According to DFT (r2SCAN), Y$_3$AgIn$_3$ (#12) has an avg. Bader vol. (Y) of 18.7 Å³, an avg. Bader vol. (Ag) of 26.7 Å³ and an avg. Bader vol. (In) of 34.0 Å³.